Calculated properties

compound, system, method, remark, potential energy relative to the slab at rest and the projectile at infinity [eV]
"Si(100)-(2×1), with one Cl on each dimer atom", "one impact of a neutral 25 eV He atom, incident along the normal, aimed at a point 0.1 Å from the highest Si atom, on a line that passes 0.75 Å from Cl 1.9 Å above the top and 0.10 Å from Si at the top, slab at 0 K, at the moment of the greatest force on the projectile", PBEsol on r2SCAN geometries, "not checked against measurements; one trajectory, not a mean", 16.91
restructured amorphous Si₃N₄ with fluorine and NH, "one impact of a neutral 5 eV O atom, incident along the normal, on a line that passes 1.77 Å from H 0.7 Å above the top and 1.30 Å from N at the top, slab at 0 K, at the moment of the greatest force on the projectile", r2SCAN+rVV10 on r2SCAN geometries, "not checked against measurements; one trajectory, not a mean; a learned potential made the glass", 1.26